Crystal, Method, Remark, Result
Si with an amorphous P₀.₈Ti₀.₂O₂.₄ overlayer, r2SCAN, a learned potential made the glass; this method failed its lab check, volumetric mass density of the gate dielectric 2.097 g/cm³; electronic contribution to the insulator's dielectric constant 2.366
GaN (112̄0) (wurtzite structure) covered by Al (001), r2SCAN+rVV10, -, vertical distance across the interface 1.96 Å